Calculated properties

[HSE] ferroelectric orthorhombic hafnium dioxide, Zr(Hf)-Zr(Hf) associate: pairing energy (energy released on pairing) for Fermi level at the host's own trapped hole's level = 0.00 eV, pairing energy (energy released on pairing) for E_F at midgap = 0.00 eV, pairing energy (energy released on pairing) for E_F at the CBM = -0.27 eV, pairing energy (energy released on pairing) for neutral pair from neutral constituents = 0.00 eV